Computed values

BaTiO3 (C2221)
functional: DFT-HSE06
formation enthalpy: -3.2 eV per atom
experiment: BaTiO3 (P4mm): formation enthalpy = -394.8 kcal/mol

CaS2C2O6F6 (R-3), sheet, 1 layer
functional: r²SCAN+D3(BJ)
electron effective mass m*: 0.68 m_0

HfFeB4 (Cmmm)
functional: MACE-MPA-0 (machine-learned potential)
bulk modulus K: 302 GPa

Ni2Cu2Ca3As4 (No. 164), La_Ca defect (next to 6 As and 6 Cu), 1 in 9
functional: DFT-HSE06
ΔE_sub: -0.8 eV